Calculated properties

Crystal; Symmetry; System; Method; Remark; Result
wurtzite AlN doped with 8.33% B on the cation sites; -; (0001) epitaxial film, 0% biaxial strain, alloy modeled by one Al44B4N48 SQS; r²SCAN; the same calculation in r2SCAN+rVV10 missed its lab check; "ε∞,⊥ 4.25; ε∞,∥ 4.44"
Be + Bi system (two neutral atoms in free space); -; zero of energy at infinitely separated atoms, lowest electronic state obtained; scalar-relativistic ωB97M-V; "not checked against measurements; lacks spin-orbit coupling, which matters here"; "energy relative to the separated atoms at R = 0.8 Å 129.5 eV; energy relative to the separated atoms at R = 0.9 Å 82.69 eV; energy relative to the separated atoms at R = 1 Å 54.19 eV; energy relative to the separated atoms at R = 1.1 Å 36.29 eV; energy relative to the separated atoms at R = 1.2 Å 24.65 eV; energy relative to the separated atoms at R = 1.3 Å 16.85 eV"
BP; #216; extrinsic (extra-plane) stacking fault on (111); HSE06 on r²SCAN geometries; -; electron potential-energy step across the fault, towards the cation face -0.098 eV
single Ir adatom on the Pt(111) surface; -; before reaction with the surface; r²SCAN+rVV10; "this method missed its lab check; includes a change of the slab's own moment; the program warned about an electronic state"; E_bind vs. free atom (> 0 if bound) 5.04 eV
interstitial H near SiO2 on the (0001) and (000-1) faces of 4H-SiC; -; 1.1 Å into the amorphous SiO2 from interface 2, the C face, (000-1), of 4H-SiC against SiO2, bonded to 1 O at charge +1, bonded to 1 O at charge -1; HSE; one site in one model; "net spin magnetic moment in charge state 0 1 Bohr magnetons; length of the shortest bond formed by the H atom, with Si, charge state 0 1.465 Å; IAO charge of the H atom, charge state 0 -0.21 e; largest Hirshfeld-projected spin on any one atom, an C atom, charge state 0 0.57 Bohr magnetons"
low-density a-InGaZnO4 (ρ = 5.53 g/cm³); -; "O atom (of a hydroxyl; neighbours Ga at 1.87 Å (which has 4 O), In at 2.22 Å (6 O); H at 0.980 Å; 0.98 Å from the defect) at interstitial H (charge +1; as a hydroxyl; nearest metals Ga at 2.4 Å, In at 2.7 Å, Ga at 2.8 Å, Zn at 2.9 Å and Ga at 2.9 Å), convolved with a 1 eV broadening function, energies calibrated on the observed peak of ZnO"; r²SCAN with a full core hole; "not checked against measurements; a learned potential made the glass"; O K-edge XANES peak cross-section (only peak) 1.43 Mb
bare TiN(100); -; "reaction Ru(EtCp)2 → C14H17Ru* + H* (by C-H scission, on the surface's metal atoms; Ru(EtCp)2 = bis(ethylcyclopentadienyl)ruthenium) at a full inhibitor layer of 1,3-dimethylimidazol-2-ylidene (bound by IMe → C5H7N2* + ½ H2; 3.4 per nm²), less one molecule per cell,, 1.78 nm² cell"; r²SCAN+rVV10; an unconfirmed saddle; "partial charge of the reacting C atom at the transition state from Bader analysis -0.33 e; partial charge of the reacting H atom at the transition state from Bader analysis 0.29 e"
diamond-cubic Ge; Fd-3m; Pd on Ge's site, in the growth that favours it most, with chemical potentials relative to the elements of -0.84 eV for Pd and 0 eV for Ge; r²SCAN with HSE06 band edges; "an unsure finite-size correction; the defect may not keep this charge in a larger cell; not checked against measurements"; formation energy at the VBM for charge state -3 4.24 eV
zinc-blende GaAs; F-43m; vacancy of As, net spin 1 μB at charge 0 and 0 μB at charge -1; HSE; "one charge is never the lowest (negative U); one vibration describes it poorly; such barriers missed their lab check, and real ones can be far lower"; "classical barrier for electron capture at charge state 0 (configuration-coordinate diagram) 0.00 eV; Marcus barrier for electron capture in charge state 0 0.01 eV; Marcus barrier for valence-band hole capture by the -1 charge state 0.00 eV"
GaN(0001), with OH on three in four of the top Ga atoms and H2O on the rest; -; band of the rock of OH2 bonded to Ga (3 modes per cell), 1.0 nm² cell; r²SCAN+rVV10; the slab has an unscreened polarization field; "harmonic wavenumber of the lowest mode in the band 1131 cm-1; harmonic frequency ω of the band's highest-frequency mode 1168 cm-1; harmonic frequency ω seen with the IR field perpendicular to the surface plane 1144 cm-1; harmonic frequency ω as probed by a surface-parallel IR field 1154 cm-1"
B-O bond-breaking step in the etching of borosilicate glass by aqueous HF + H3O⁺ (cluster model B(OH)2-OSi(OH)3); -; associative reaction path, 1 M etchant as a preformed complex, 3 added explicit waters; ωB97M-V/SMD//B3LYP-D4; this method missed its lab check; "free energy of activation ΔG_act (25 °C, max. rise from reactants or any prior minimum) 46.7 kJ/mol; log₁₀(k_TST/s⁻¹) per bond (25 °C, [preassociated etchant] = 1 M) 4.6"
vacuum-separated Hf0.5Zr0.5O2 (-111) slab containing 5 cation layers and constructed from the monoclinic structure (space group P21/c); -; ordered in alternate Hf and Zr planes, both in-plane lattice constants strained by +1.5%, zero adsorbate coverage; one-shot HSE06 on r²SCAN+rVV10 orbitals and geometries; "this method missed its lab check; the k-mesh can miss a band edge"; IE from the bulk valence band edge (two-face mean) 7.83 eV